DFT results

[HSE06 hybrid DFT] Ba₅SrO₂S₄ [C2/m]: mean distance from Ba to its 6 nearest neighbours = 3.028 Å, mean distance from Sr to its 6 nearest neighbours = 3.034 Å
[r2SCAN meta-GGA] BaSr₂LaO₄ [Cm]: mean distance from Ba to its 6 nearest neighbours = 2.766 Å, mean distance from Sr to its 6 nearest neighbours = 2.610 Å